Calculated properties

When Mg-site Bi in MgAl2O4 spinel in Fd-3m is calculated with r2SCAN with HSE06 band edges (remark: such peaks were too low in GaN), the PL band maximum ħω_max for radiative capture of a CBM electron in charge state +2 is 4.64 eV.
We ran r2SCAN with HSE06 band edges on interstitial Au in PbZrO3 in Pbam (remark: a lower state may be missing; the carriers may be the host's own; such peaks were too low in GaN) and found that its emission peak energy for radiative hole capture in charge state -1 is 1.44 eV.
We ran r2SCAN with HSE06 band edges on Ta on Mg's site in MgZn7Se8 in F-43m (an ordered alloy) (remark: such peaks were too low in GaN) and found that its PL band maximum ħω_max for radiative capture of a CBM electron in charge state +2 is 1.24 eV.
When Pd at an interstitial site in tetragonal perovskite BaTiO3 is calculated with r2SCAN with HSE06 band edges + a polaron self-interaction correction (remark: the perfect host is probably unstable at 0 K; a lower state may be missing; such peaks were too low in GaN), the emission peak energy for radiative hole capture in charge state +1 is 1.69 eV.